First-principles data

1. HfZr3Si4 (space group Pm): vdW-DF-cx density of states within about 0.2 eV of the Fermi level 0.254 states/eV per atom
2. rhombohedral HgPbSTe (space group No. 160): LDA density of states within about 0.2 eV of the Fermi level 0.241 states/eV per atom, mean Fermi velocity 4.981 10⁵ m/s, shear modulus (Hill average) 19.26 GPa, Young's modulus (Hill average) 52.65 GPa, elastic constant C11 89.68 GPa, elastic constant C12 54.49 GPa
3. tetragonal Fe2Co3Cu3 (space group No. 99), +1.2% biaxial strain in the (001) plane: PBE density of states within about 0.2 eV of the Fermi level 0.816 states/eV per atom, spin polarisation near the Fermi level -59.85 %, largest spin moment on one atom 2.731 μB, energy relative to the unstrained cell 1.127 meV/atom, mean in-plane stress, positive in tension 1.478 GPa
4. trigonal HfMo3N4 (space group No. 164), -3% biaxial strain in the (0001) plane: r2SCAN density of states within about 0.2 eV of the Fermi level 0.334 states/eV per atom, energy relative to the unstrained cell 38.83 meV/atom, mean in-plane stress, positive in tension -20.52 GPa
5. tetragonal Co2PtNi5 (space group No. 123): PBEsol density of states within about 0.2 eV of the Fermi level 1.436 states/eV per atom, spin polarisation near the Fermi level -76.38 %, largest spin moment on one atom 1.739 μB
6. rhombohedral Ni3Au3Sn2 (space group No. 166), -0.75% biaxial strain in the (11-20) plane: PBEsol density of states within about 0.2 eV of the Fermi level 0.455 states/eV per atom, energy relative to the unstrained cell 0.407 meV/atom, mean in-plane stress, positive in tension -0.652 GPa
7. cubic KCaWNbO6 (space group No. 216), at 10 GPa: LAK density of states within about 0.2 eV of the Fermi level 0.227 states/eV per atom
8. orthorhombic TaTiSi2 (space group No. 65), on the lattice of ZrTiSi2: PBEsol density of states within about 0.2 eV of the Fermi level 0.597 states/eV per atom